{"formula": "(101)-oriented α-cristobalite SiO₂ with 4.9 single surface silanol groups per square nanometer", "case": "etch step (*O)3SiCl + HF(g) + H2O(g) → (*O)2SiClF + *OH + H2O(g) (HF breaking the Si-O back bond, with H2O as the proton's relay), in-plane cell area of 1.63 nm²", "xc": "HSE06-D3(BJ)//r2SCAN+rVV10 with a CCSD(T) cluster correction", "remark": "not checked against measurements", "total adsorption energy of the two co-adsorbed reactants (negative for exothermic adsorption) [eV]": -1.20, "ΔE (separated reactants → separated products) [eV]": 0.33, "E(adsorbed products) − E(separated reactants) [eV]": -0.09}